{"formula": "Ti4MoC5", "sg": "R-3m", "case": "isolated Sr impurity", "xc": "r²SCAN", "E_sol(Sr_Mo) [eV]": 4.92, "solution energy of Sr on the Mo site at saturation [eV]": 5.21, "change in supercell volume on replacing one molybdenum atom with strontium [Å³]": 12.3}